{"compound": "rhombohedral Be3Si4CN6", "space_group": "R3, No. 146", "method": "DFT (r2SCAN)", "G [GPa]": 186, "elastic modulus (E) [GPa]": 440}
{"compound": "Sc4Mo5C9", "space_group": "P-6m2", "method": "DFT (r2SCAN)", "atomic volume [A^3/atom]": 11.0}